* cesium zinc chloride (Cs4ZnCl6) (space group Im-3m), +1.5% uniaxial deformation along [001]: PBEsol calculated bandgap energy 3.89 eV
* lithium magnesium phosphide (LiMgP) (space group P4/nmm): PET-OMat-S (machine-learned potential) (remark: doubtful: the cell is unstable against strain in DFT) single-crystal elastic constant C11 91.80 GPa, single-crystal elastic constant C12 -1.49 GPa, single-crystal elastic constant C13 20.76 GPa, single-crystal elastic constant C33 85.91 GPa, single-crystal elastic constant C44 -37.24 GPa
* Fe-Co-Pd-Ni compound Fe2Co2PdNi3 (space group Pmm2): PBEsol longest Fe bond length in the first coordination shell 2.578 Å
* beta-Nb2N, ε_biax = -1.2% in the (0001) plane: PET-OMat-S (machine-learned potential) mean atomic volume 13.7 Å³ per atom